Computed values

## interstitial Cd in organosilicate glass (SiCOH) with a CH3/Si ratio of 2/3, charge state +2, averaged over the lowest-energy site in each cell
r²SCAN results
remark: the glass is a bond-switching model
Bader charge of Cd: 1.41 e
net spin moment: 0 μB

## one Cd atom on unsupported monolayer h-BN with a four-atom pore (one N and its three neighbours missing), adatom at its binding site
r2SCAN+rVV10 results
Bader charge of Cd: 1.25 e
Hirshfeld moment of Cd: 0.00 μB
net spin moment: 2 μB
shortest Cd-N distance: 2.45 Å

## Cu [Fm-3m], Cd on Cu's site at the top of the slip by 1/2[1-10] on (110)
r²SCAN results
Bader charge of Cd (on the site nearest the fault plane): 0.22 e
distance from Cd to its nearest atom (on the site nearest the fault plane): 2.454 Å
Bader charge of Cd (far from the fault): 0.19 e
distance from Cd to its nearest atom (far from the fault): 2.605 Å
relaxation volume (far from the fault): 8.3 Å³

## one Cd atom on free-standing pristine monolayer 1T-HfSe2, where it lands
r2SCAN+rVV10 results
Bader charge of Cd: 0.15 e
Hirshfeld moment of Cd: 0.00 μB
net spin moment: 0 μB
shortest Cd-Se distance: 3.35 Å

## m-zirconium(IV) oxide, Cd incorporated on the Zr sublattice (CdZr), charge 0, atom: Cd with 6 O at 2.15 to 2.43 Å, part of the defect
r²SCAN results
Bader charge of Cd (ground state): 1.34 e

## cubic wolfram (W) [Im$\bar{3}$m, #229], W-site Cd at the energy barrier top for 1/2[1$\bar{1}$1] shear on (110)
r²SCAN results
Bader charge of Cd (on the site nearest the fault plane): -0.17 e
distance from Cd to its nearest atom (on the site nearest the fault plane): 2.793 Å
Bader charge of Cd (far from the fault): -0.12 e
distance from Cd to its nearest atom (far from the fault): 2.801 Å
relaxation volume (far from the fault): 2.6 Å³

## Cd (single atom) / free-standing pristine 1L 1T-PtSe$_2$, adatom at its binding site
r2SCAN+rVV10 results
Bader charge of Cd: 0.37 e
Hirshfeld moment of Cd: 0.00 μB
net spin moment: 0 μB
shortest Cd-Se distance: 2.92 Å

## Cd interstitial in hydrogenated amorphous silicon nitride (a-SiN:H, 20 at.% H), q = 0 e, averaged over the simulation cells
r²SCAN results
remark: the glass is a bond-switching model
Bader charge of Cd (at the transition state of migration): 0.57 e
net spin moment (at the transition state of migration): 0 μB
distance from Cd to its nearest atom (at the transition state of migration): 2.16 Å
strain energy of the glass (at the transition state of migration): 3.45 eV

## one extra Cd atom in 7% F fluorosilicate glass (SiOF), charge state +2, averaged over the lowest-energy site in each cell
r²SCAN results
remark: the glass is a bond-switching model
Bader charge of Cd: 1.48 e
net spin moment: 0 μB

## cubic aluminium (Al) [Fm$\bar{3}$m, #225], (111) cleavage with Cd replacing Al atoms at the fracture plane, 1 Cd per 4 primitive in-plane unit cells (planar density 3.63 × 10¹⁴ cm⁻²), electrically neutral cell, cleaved between layers initially 2.30 Å apart, Cd on the relaxed fracture surface
r²SCAN results
Bader charge of Cd: -0.35 e
shortest Cd-Al distance: 2.875 Å
height of Cd above the outermost host atom: 0.56 Å

## cubic aluminium arsenide (AlAs) [F$\bar{4}$3m, #216], substitutional Cd on the Al site at the (111) intrinsic stacking fault, net charge -1 e
r²SCAN results
Bader charge of Cd (on the site nearest the fault plane): 0.56 e
distance from Cd to its nearest atom (on the site nearest the fault plane): 2.604 Å
Bader charge of Cd (far from the fault): 0.54 e
distance from Cd to its nearest atom (far from the fault): 2.595 Å

## one Cd atom on suspended graphene bearing a triple-vacancy defect, adatom at its binding site
r2SCAN+rVV10 results
Bader charge of Cd: 0.91 e
Hirshfeld moment of Cd: 0.00 μB
net spin moment: 0 μB
shortest Cd-C distance: 2.12 Å